Calculated properties

Within PBE, a (11-20)-oriented rhombohedral MgZnO2 surface [R3m, No. 160] (8.2 Å film) is found to have a γ_surf of 1.09 J/m².